| Crystal | Symmetry | Theory | Result |
|---|---|---|---|
| Cu3CdO4 | Pm-3n | r²SCAN+U | free path beyond which half of the heat is carried at 300 K by the Boltzmann equation in r2SCAN+U 24.4 nm; share of the heat-carrying phonons' scattering that is by four-phonon collisions at 300 K by the Boltzmann equation in r2SCAN+U 8.0 % |
| CuCrSbO6 | P42nm | r²SCAN+U | free path beyond which half of the heat is carried at 300 K by the Boltzmann equation in r2SCAN+U 46.7 nm; share of the heat-carrying phonons' scattering that is by four-phonon collisions at 300 K by the Boltzmann equation in r2SCAN+U 2.9 % |
| NiV2O6 | P-1 | r²SCAN+U | free path beyond which half of the heat is carried at 300 K by the Boltzmann equation in r2SCAN+U 31.6 nm; share of the heat-carrying phonons' scattering that is by four-phonon collisions at 300 K by the Boltzmann equation in r2SCAN+U 6.0 %; share of the lattice thermal conductivity in r2SCAN+U at 300 K that is left in grains of 50 nm 62.2 % |
| PbVO3 | P4mm | r²SCAN+U | free path beyond which half of the heat is carried at 300 K by the Boltzmann equation in r2SCAN+U 83.8 nm; share of the heat-carrying phonons' scattering that is by four-phonon collisions at 300 K by the Boltzmann equation in r2SCAN+U 9.1 %; rise in the lattice thermal conductivity in r2SCAN+U at 300 K with one isotope of each element 0.3 % |